Calculated properties

PBEsol run on ordered Cd0.25Zn0.75O [R-3m] finished: lowest optical-branch frequency at the BZ center (negative for an imaginary mode) = 79.54 1/cm, isotropic average of the lattice thermal conductivity tensor at 300 K = 4.457 W/(m K), lattice thermal conductivity perpendicular to the c axis at 300 K = 4.482 W/(m K), lattice thermal conductivity in the c direction at 300 K = 4.407 W/(m K), average lattice thermal conductivity of the isotopically pure crystal at 300 K = 4.493 W/(m K)
LDA run on Zn4Pt3Rh [P4/mmm] finished: density of states within about 0.2 eV of the Fermi energy = 0.206 states/eV per atom
PBEsol run on In4ScLa [P6/mmm] finished: Poisson's ratio ν_H in the Hill approximation = 0.275, polycrystalline P-wave velocity = 3.880 km/s, shear sound speed (polycrystalline) = 2.160 km/s, θ_D from the mean sound velocity = 245.9 K
MACE-MPA-0 (machine-learned potential) run on Mg3LiGe8 [R-3m] finished: formation energy per atom = -0.09 eV per atom